Formula; Space group; System; Method; Shear modulus [GPa]; Young's modulus [GPa]
NbCo; Pm-3m; -; DFT (r2SCAN); 82; 216
Rh6Sn5Bi; P21/m; -; DFT (r2SCAN); 48; 129
RbErMgCl6; P312; -; r²SCAN+rVV10; 8; 21
CuAgP4; P21/c; -; DFT (PBEsol); 41; 107
Ca5MnCl12; C2/m; -; r²SCAN+U+rVV10; 11; 27
Y2ScC2; P-3m1; -; r²SCAN+D4; 28; 73
ZnBe2Te3; Cmc21; -; r²SCAN+rVV10; 36; 88
Lu3Au3Bi4; I-43d; -; DFT (r2SCAN); 34; 90
Zn2NiSeO6; C2/c; -; r²SCAN+U; 60; 160
K2MgSiO4; Pca21; -; r²SCAN+rVV10; 33; 86
TiNi4H; P4/mmm; -; DFT (r2SCAN); 99; 258
V3(O2)F13; P-1; -; r²SCAN+U+rVV10; 7; 17
MnZn3; P63/mmc; -; DFT (r2SCAN); 46; 119
Nb4MoSi2P; I4/mcm; -; DFT (r2SCAN); 114; 291
Re2OsAl2; I4/mmm; -; DFT (r2SCAN); 137; 350
Hf3V4O16; P-4m2; spin-restricted; r²SCAN+U; 52.4; 142